Computed values

According to HSE06 ΔSCF on r2SCAN+rVV10 geometries, a surface Ga atom (bonded to 4 O, and to N of the adsorbate; 0.8 Å below the adsorbate-free surface's top heavy atom; one of 2 alike) beside intact adsorbed ZrCp(NMe2)3 on amorphous InGaZnO₄ with 6.9 OH groups/nm² (surface concentration Γ = 0.86 nm⁻²) (remark: its lab check passed, but had no case like this; one small patch, and a learned potential made the glass; the surface is metastable, as it has a lower form; at best metastable, as a reacted form is lower) has a XPS chemical shift of Ga 2p3/2 from the substrate component of 0.25 eV.